DFT results

We ran DFT (r2SCAN) on a (100) slab of D0a Cu₃Al (6.4 Å thick) and found that its work function is 4.81 eV.